Relaxed structures from a DFT study of these cases:
- the reaction Cu(OH)* + Cl* + H2O(g) → Cu(OH)2* + HCl(g) at a top Cu atom (originally bonded to 4 Cl) on CuCl2(001)
- the reaction Cu(OH)2* → Cu vacancy + Cu(OH)2(g) at a top Cu atom (originally bonded to 4 Cl) on CuCl2(001)
- the reaction Cu* + 2 Cl* → Cu vacancy + CuCl2(g) at a top Cu atom (originally bonded to 4 Cl) on CuCl2(001)
- the reaction Cu* + 2 Cl* + 2 H2O(g) → Cu vacancy + Cu(OH)2(g) + 2 HCl(g) at a top Cu atom (originally bonded to 4 Cl) on CuCl2(001)
- the etch reaction CuCl2(s) + 2 H2O(g) → Cu(OH)2(g) + 2 HCl(g) of bulk CuCl2 (C2/m)
- a top Cu atom (originally bonded to 4 Cl) carrying 1 OH (the surface has 1 Cl fewer) on CuCl2(001)
- a top Cu atom (originally bonded to 4 Cl) carrying 2 OH (the surface has 2 Cl fewer) on CuCl2(001)

They can include metastable forms and reference structures, such as a clean host or a free molecule. Learned potentials proposed many of the starting structures, and made any amorphous part.

A slab (Cl58Cu30H2O2, net moment 30 μB), relaxed in r2SCAN+rVV10 with the first 30 atoms held:
92
Lattice="13.0369 0 0 -2.5868 12.7777 0 0 0 27.5" pbc="T T F"
Cl 9.778 0.508 6
Cl 6.129 1.36 6
Cl 2.48 2.212 6.001
Cl 11.868 3.064 6
Cl 8.219 3.916 6
Cl 4.57 4.767 6.001
Cl 0.921 5.619 6
Cl 10.309 6.471 6
Cl 6.66 7.323 6.001
Cl 3.011 8.175 6
Cl -0.638 9.027 6
Cl 8.75 9.879 6
Cl 5.101 10.73 6
Cl 1.452 11.582 6
Cl -2.197 12.434 6.001
Cu 4.473 0.582 7.36
Cu 0.824 1.434 7.36
Cu 10.212 2.286 7.36
Cu 6.563 3.138 7.36
Cu 2.914 3.989 7.36
Cu -0.735 4.841 7.36
Cu 8.653 5.693 7.36
Cu 5.004 6.545 7.36
Cu 1.355 7.397 7.36
Cu 10.743 8.249 7.36
Cu 7.094 9.1 7.36
Cu 3.445 9.952 7.36
Cu -0.204 10.804 7.36
Cu 9.184 11.656 7.36
Cu 5.535 12.508 7.36
Cl 12.202 0.653 8.716
Cl 8.555 1.507 8.716
Cl 4.907 2.361 8.716
Cl 1.257 3.212 8.718
Cl 10.641 4.067 8.715
Cl 6.996 4.917 8.714
Cl 3.351 5.77 8.716
Cl -0.306 6.623 8.715
Cl 9.081 7.475 8.726
Cl 5.454 8.32 8.733
Cl 1.79 9.175 8.716
Cl -1.862 10.027 8.714
Cl 7.533 10.863 8.733
Cl 3.88 11.729 8.716
Cl 0.229 12.582 8.716
H 7.57 8.71 11.205
Cl 4.853 0.271 11.742
Cl 1.193 1.092 11.747
Cl 10.609 1.966 11.729
Cl 3.322 3.695 11.747
Cl -0.345 4.521 11.734
Cl 8.999 5.424 11.737
Cl 5.468 6.29 11.733
Cl 1.746 7.069 11.729
Cl 11.075 7.962 11.737
Cl 3.843 9.623 11.689
Cl 9.527 11.25 11.732
Cl 5.937 12.182 11.687
Cl 6.96 2.821 11.751
Cl 0.185 10.477 11.75
O 7.591 8.694 12.172
Cu 9.331 7.27 13.032
Cu 5.927 8.122 13.044
Cu 7.822 10.438 13.044
Cu 12.552 0.277 13.085
Cu 8.969 1.161 13.086
Cu 5.295 2.042 13.096
Cu 1.649 2.891 13.092
Cu 11.041 3.741 13.099
Cu 7.369 4.617 13.104
Cu 3.788 5.502 13.083
Cu 0.092 6.294 13.098
Cu 2.208 8.836 13.085
Cu -1.495 9.721 13.103
Cu 4.407 11.298 13.134
Cu 0.618 12.263 13.096
O 6.166 9.86 13.92
Cl -0.021 2.077 14.435
Cl 9.376 2.956 14.441
Cl 2.117 4.69 14.434
Cl 4.246 7.319 14.412
Cl 0.531 8.082 14.442
Cl 8.276 12.246 14.412
Cl 7.346 0.344 14.456
Cl 3.647 1.256 14.46
Cl 5.727 3.819 14.462
Cl 11.486 5.507 14.457
Cl 7.799 6.395 14.48
Cl 9.884 8.946 14.479
Cl 2.689 10.59 14.455
Cl -1.038 11.488 14.462
H 6.206 9.826 14.885

A slab (Cl58Cu30H2O2, net moment 30 μB), relaxed in r2SCAN+rVV10 with the first 30 atoms held:
92
Lattice="13.0369 0 0 -2.5868 12.7777 0 0 0 27.5" pbc="T T F"
Cl 9.778 0.508 6
Cl 6.129 1.36 6
Cl 2.48 2.212 6.001
Cl 11.868 3.064 6
Cl 8.219 3.916 6
Cl 4.57 4.767 6.001
Cl 0.921 5.619 6
Cl 10.309 6.471 6
Cl 6.66 7.323 6.001
Cl 3.011 8.175 6
Cl -0.638 9.027 6
Cl 8.75 9.879 6
Cl 5.101 10.73 6
Cl 1.452 11.582 6
Cl -2.197 12.434 6.001
Cu 4.473 0.582 7.36
Cu 0.824 1.434 7.36
Cu 10.212 2.286 7.36
Cu 6.563 3.138 7.36
Cu 2.914 3.989 7.36
Cu -0.735 4.841 7.36
Cu 8.653 5.693 7.36
Cu 5.004 6.545 7.36
Cu 1.355 7.397 7.36
Cu 10.743 8.249 7.36
Cu 7.094 9.1 7.36
Cu 3.445 9.952 7.36
Cu -0.204 10.804 7.36
Cu 9.184 11.656 7.36
Cu 5.535 12.508 7.36
Cl 12.204 0.656 8.717
Cl 8.551 1.512 8.715
Cl 4.907 2.361 8.716
Cl 1.264 3.212 8.72
Cl 10.644 4.065 8.718
Cl 6.992 4.92 8.725
Cl 3.364 5.764 8.735
Cl -0.296 6.616 8.721
Cl 9.089 7.468 8.713
Cl 5.436 8.312 8.726
Cl 1.791 9.171 8.718
Cl -1.86 10.026 8.717
Cl 7.524 10.877 8.713
Cl 3.878 11.729 8.716
Cl 0.23 12.582 8.717
H 5.36 6.253 11.339
Cl 7.484 8.645 11.615
Cl 10.604 1.971 11.731
Cl 11.138 7.924 11.747
Cl 3.833 9.602 11.707
Cl 0.188 10.493 11.746
Cl 9.537 11.311 11.723
Cl 5.918 12.199 11.685
Cl 4.855 0.293 11.753
Cl 1.217 1.138 11.756
Cl 6.903 2.888 11.756
Cl 3.378 3.768 11.787
Cl -0.338 4.521 11.758
Cl 8.988 5.397 11.752
Cl 1.773 7.063 11.762
O 5.44 6.243 12.304
Cu 7.788 10.485 12.955
Cu 12.567 0.306 13.09
Cu 8.969 1.166 13.094
Cu 5.271 2.075 13.111
Cu 1.676 2.932 13.104
Cu 11.037 3.735 13.11
Cu 7.267 4.71 13.077
Cu 0.102 6.298 13.117
Cu 9.447 7.178 13.089
Cu 5.819 8.01 13.076
Cu 2.205 8.835 13.116
Cu -1.482 9.717 13.091
Cu 4.385 11.31 13.121
Cu 0.616 12.279 13.096
Cu 3.864 5.535 13.218
O 6.2 9.779 13.851
Cl -0.01 2.097 14.44
Cl 9.879 8.952 14.442
Cl -1.047 11.494 14.449
Cl 8.273 12.239 14.402
Cl 7.344 0.341 14.455
Cl 3.639 1.266 14.475
Cl 9.389 2.942 14.457
Cl 5.729 3.826 14.514
Cl 2.127 4.707 14.469
Cl 11.47 5.519 14.461
Cl 7.809 6.422 14.491
Cl 0.519 8.089 14.463
Cl 2.676 10.613 14.456
Cl 4.191 7.365 14.578
H 6.278 9.759 14.814

A slab (Cl58Cu30H2O2, net moment 30 μB), relaxed in r2SCAN+rVV10 with the first 30 atoms held:
92
Lattice="13.0369 0 0 -2.5868 12.7777 0 0 0 27.5" pbc="T T F"
Cl 9.778 0.508 6
Cl 6.129 1.36 6
Cl 2.48 2.212 6.001
Cl 11.868 3.064 6
Cl 8.219 3.916 6
Cl 4.57 4.767 6.001
Cl 0.921 5.619 6
Cl 10.309 6.471 6
Cl 6.66 7.323 6.001
Cl 3.011 8.175 6
Cl -0.638 9.027 6
Cl 8.75 9.879 6
Cl 5.101 10.73 6
Cl 1.452 11.582 6
Cl -2.197 12.434 6.001
Cu 4.473 0.582 7.36
Cu 0.824 1.434 7.36
Cu 10.212 2.286 7.36
Cu 6.563 3.138 7.36
Cu 2.914 3.989 7.36
Cu -0.735 4.841 7.36
Cu 8.653 5.693 7.36
Cu 5.004 6.545 7.36
Cu 1.355 7.397 7.36
Cu 10.743 8.249 7.36
Cu 7.094 9.1 7.36
Cu 3.445 9.952 7.36
Cu -0.204 10.804 7.36
Cu 9.184 11.656 7.36
Cu 5.535 12.508 7.36
Cl 12.2 0.654 8.713
Cl 8.552 1.509 8.714
Cl 4.906 2.362 8.712
Cl 1.259 3.216 8.713
Cl 10.636 4.071 8.711
Cl 6.99 4.921 8.719
Cl 3.362 5.771 8.727
Cl -0.303 6.623 8.714
Cl 9.08 7.477 8.719
Cl 1.799 9.169 8.72
Cl -1.862 10.027 8.712
Cl 7.527 10.864 8.727
Cl 3.886 11.721 8.72
Cl 0.23 12.581 8.714
Cl 5.471 8.296 8.763
H 5.462 6.265 11.318
H 7.459 8.707 11.318
Cl 4.873 0.268 11.714
Cl 1.221 1.109 11.666
Cl 10.588 1.974 11.687
Cl 6.913 2.888 11.724
Cl 3.397 3.75 11.697
Cl -0.356 4.534 11.689
Cl 8.886 5.503 11.698
Cl 1.765 7.078 11.715
Cl 11.057 7.954 11.724
Cl 3.898 9.582 11.748
Cl 0.183 10.474 11.714
Cl 9.515 11.228 11.696
Cl 5.928 12.17 11.715
O 5.514 6.221 12.283
O 7.512 8.665 12.283
Cu 12.586 0.29 13.005
Cu 1.691 2.91 13.005
Cu 8.961 1.177 13.071
Cu 5.293 2.052 13.083
Cu 11.054 3.727 13.071
Cu 7.241 4.721 13.056
Cu 3.885 5.494 13.134
Cu 0.105 6.288 13.072
Cu 9.326 7.269 13.057
Cu 2.216 8.825 13.1
Cu -1.482 9.708 13.083
Cu 7.901 10.406 13.134
Cu 4.306 11.38 13.1
Cu 0.626 12.257 13.061
Cu 5.91 7.936 13.215
Cl 0.006 2.102 14.342
Cl 7.287 0.419 14.421
Cl 3.623 1.268 14.413
Cl 9.394 2.958 14.413
Cl 2.119 4.68 14.37
Cl 11.482 5.508 14.411
Cl 0.514 8.078 14.422
Cl 2.607 10.638 14.423
Cl -1.045 11.501 14.414
Cl 8.35 12.297 14.37
Cl 5.714 3.809 14.484
Cl 7.821 6.373 14.535
Cl 4.146 7.273 14.523
Cl 9.917 8.946 14.484
Cl 6.21 9.797 14.523

A slab (Cl58Cu30H2O2, net moment 30 μB), relaxed in r2SCAN+rVV10 with the first 30 atoms held:
92
Lattice="13.0369 0 0 -2.5868 12.7777 0 0 0 27.5" pbc="T T F"
Cl 9.778 0.508 6
Cl 6.129 1.36 6
Cl 2.48 2.212 6.001
Cl 11.868 3.064 6
Cl 8.219 3.916 6
Cl 4.57 4.767 6.001
Cl 0.921 5.619 6
Cl 10.309 6.471 6
Cl 6.66 7.323 6.001
Cl 3.011 8.175 6
Cl -0.638 9.027 6
Cl 8.75 9.879 6
Cl 5.101 10.73 6
Cl 1.452 11.582 6
Cl -2.197 12.434 6.001
Cu 4.473 0.582 7.36
Cu 0.824 1.434 7.36
Cu 10.212 2.286 7.36
Cu 6.563 3.138 7.36
Cu 2.914 3.989 7.36
Cu -0.735 4.841 7.36
Cu 8.653 5.693 7.36
Cu 5.004 6.545 7.36
Cu 1.355 7.397 7.36
Cu 10.743 8.249 7.36
Cu 7.094 9.1 7.36
Cu 3.445 9.952 7.36
Cu -0.204 10.804 7.36
Cu 9.184 11.656 7.36
Cu 5.535 12.508 7.36
Cl 12.207 0.652 8.72
Cl 8.553 1.513 8.713
Cl 4.906 2.361 8.716
Cl 1.257 3.211 8.716
Cl 10.647 4.064 8.718
Cl 6.992 4.919 8.719
Cl 3.356 5.765 8.721
Cl -0.293 6.616 8.724
Cl 9.088 7.471 8.72
Cl 5.443 8.314 8.725
Cl 1.794 9.168 8.723
Cl -1.855 10.024 8.72
Cl 7.531 10.871 8.723
Cl 3.877 11.731 8.714
Cl 0.231 12.581 8.718
Cl 4.827 0.314 11.714
Cl 10.591 2.023 11.74
Cl 6.914 2.91 11.703
Cl 3.236 3.74 11.678
Cl -0.34 4.551 11.74
Cl 9.038 5.44 11.728
Cl 3.835 9.694 11.709
Cl 5.884 12.298 11.674
Cl 1.177 1.113 11.763
Cl 1.98 6.927 11.777
Cl 11.117 7.975 11.781
Cl 0.19 10.486 11.783
Cl 9.48 11.279 11.8
Cl 7.178 8.623 12.099
Cu 5.206 2.151 12.992
Cu 3.685 5.525 12.953
Cu 12.546 0.32 13.111
Cu 8.925 1.244 13.078
Cu 1.613 2.91 13.115
Cu 11.028 3.796 13.1
Cu 7.443 4.622 13.109
Cu 9.446 7.21 13.122
Cu -1.495 9.749 13.127
Cu 7.728 10.629 13.106
Cu 4.359 11.402 13.13
Cu 0.626 12.286 13.102
Cu 0.241 6.208 13.179
Cu 2.38 8.769 13.151
O 4.234 7.12 13.782
Cu 5.742 8.411 13.984
O 6.121 10.299 14.11
Cl 5.457 4.162 14.163
Cl 7.24 0.51 14.417
Cl 3.646 1.335 14.423
Cl 9.318 3.043 14.429
Cl -0.05 2.107 14.458
Cl 1.993 4.662 14.516
Cl 11.497 5.551 14.461
Cl 7.899 6.303 14.536
Cl 0.699 8.01 14.466
Cl 9.913 8.953 14.512
Cl 2.71 10.595 14.48
Cl -1.011 11.51 14.487
Cl 8.281 12.392 14.48
H 4.117 7 14.742
H 6.179 10.505 15.057
Cl 5.4 8.294 16.158
